r2SCAN meta-GGA gives dilute-limit Au incorporation in β-ZrSi a heat of solution of gold on the silicon sublattice of -0.44 eV, an enthalpy of solution of Au substituting for Si at the solubility limit of 0.16 eV, a volume change per Au atom substituting for Si of 8.2 Å3 and an E$_b$(Au_Si–vacancy) of -0.33 eV.